AcF2I (P-3m1), -2.4% uniaxial strain along [1-100] | optB86b-vdW | E_strain: 4.101 meV atom⁻¹ | uniaxial stress (+ tensile, − compressive): -2.205 GPa
CdHg5S4Te2 (P3m1), +2% uniaxial strain along [11-20] | HISS | E_strain: 1.455 meV atom⁻¹ | uniaxial stress (+ tensile, − compressive): 0.978 GPa
2H-SiC, uniaxially strained by -0.8% along [1-100] | SCAN | E_strain: 1.079 meV atom⁻¹ | uniaxial stress (+ tensile, − compressive): -4.134 GPa
Cd5S4Se (Cm), +1.5% uniaxial strain along [010] | PBEsol | E_strain: 0.860 meV atom⁻¹ | uniaxial stress (+ tensile, − compressive): 0.727 GPa
ZrS3 (P21/m, No. 11), +2.25% uniaxial deformation along [100], cell otherwise fixed | r2SCAN+D3(BJ) | E_strain: 3.191 meV atom⁻¹ | uniaxial stress (+ tensile, − compressive): 2.215 GPa
CdZn3Se2Te2 (Cm, No. 8), biaxially strained by +3.6% in the (001) plane | Stillinger-Weber (force field) | E_strain: 20.93 meV atom⁻¹ | average in-plane stress (tensile positive): 3.369 GPa
rhombohedral WS2, +2.4% uniaxial deformation along [1-100], cell otherwise fixed | LDA | E_strain: 7.699 meV atom⁻¹ | uniaxial stress (+ tensile, − compressive): 5.916 GPa
Hg4Se3S (Amm2, No. 38), -4.5% uniaxial deformation along [010], cell otherwise fixed | r²SCAN | E_strain: 11.86 meV atom⁻¹ | uniaxial stress (+ tensile, − compressive): -2.835 GPa
LiScSn2O6 (R3, No. 146), uniaxially strained by -2.4% along [0001] | PBEsol | E_strain: 3.694 meV atom⁻¹ | uniaxial stress (+ tensile, − compressive): -4.249 GPa
Pb2SnSTe2 (P3m1, No. 156), biaxially strained by -0.8% in the (0001) plane | PBEsol | E_strain: 0.843 meV atom⁻¹ | average in-plane stress (tensile positive): -0.570 GPa
WSSe (R3m, No. 160), biaxially strained by +1.5% in the (0001) plane | LDA | E_strain: 6.696 meV atom⁻¹ | average in-plane stress (tensile positive): 3.969 GPa
Ag2CO3 (P21/m), +0.75% biaxial strain in the (010) plane | r²SCAN | E_strain: 0.396 meV atom⁻¹ | average in-plane stress (tensile positive): 0.680 GPa
ZnS (P3m1, No. 156), biaxially strained by -1% in the (11-20) plane | Stillinger-Weber (force field) | E_strain: 1.253 meV atom⁻¹ | average in-plane stress (tensile positive): -1.058 GPa
2H-Ge, uniaxially strained by +1.5% along [1-100] | PBEsol | E_strain: 2.027 meV atom⁻¹ | uniaxial stress (+ tensile, − compressive): 1.887 GPa
Ca2SnSe2S (Imm2, No. 44), biaxially strained by +2.25% in the (001) plane, cell otherwise fixed | PBEsol | E_strain: 9.829 meV atom⁻¹ | average in-plane stress (tensile positive): 2.659 GPa
CsAgHfF6 (P312, No. 149), +6.75% shear, axes [1-100] and [11-20] | vdW-DF-cx | E_strain: 1.041 meV atom⁻¹ | shear stress: 0.250 GPa
Rb2OsO2F4 (C2/m, No. 12), +0.75% shear, axes [010] and [100] | r2SCAN-L | E_strain: 0.056 meV atom⁻¹ | shear stress: 0.131 GPa
HgZn4Se2Te3 (R3m, No. 160), uniaxially strained by -1.2% along [11-20] | PBEsol | E_strain: 0.607 meV atom⁻¹ | uniaxial stress (+ tensile, − compressive): -0.657 GPa
YAlN2 (P3m1, No. 156), +3% uniaxial deformation along [1-100], cell otherwise fixed | PET-OMat-S (machine-learned potential) | E_strain: 7.184 meV atom⁻¹ | uniaxial stress (+ tensile, − compressive): 5.157 GPa
rhombohedral BaTiO3, biaxially strained by +2.4% in the (0001) plane | r2SCAN+rVV10 | E_strain: 14.60 meV atom⁻¹ | average in-plane stress (tensile positive): 7.136 GPa
Ge5SSeTe3 (Cm, No. 8), biaxially strained by -1% in the (001) plane | LDA | E_strain: 1.212 meV atom⁻¹ | average in-plane stress (tensile positive): -0.831 GPa
LiLa2AuO2Se2 (P-4m2, No. 115), biaxially strained by +0.8% in the (001) plane | LDA | E_strain: 0.950 meV atom⁻¹ | average in-plane stress (tensile positive): 1.105 GPa
C15 TaV2, uniaxially strained by -3% along [110] | PET-OMat-S (machine-learned potential) | E_strain: 4.738 meV atom⁻¹ | uniaxial stress (+ tensile, − compressive): -3.576 GPa
tetradymite-type Bi2Se2Te, +2.4% shear, axes [1-100] and [11-20] | r2SCAN+D3(BJ) | E_strain: 1.524 meV atom⁻¹ | shear stress: 0.659 GPa